DFT results

Q: What does GGA-PBEsol give for ordered LiTa$_{0.5}$Nb$_{0.5}$O$_3$ [R3, rhombohedral]?
A: The ΔE$_{mix}$ vs. R3c LiNbO$_3$ and R3c LiTaO$_3$ is 1.793 meV/atom.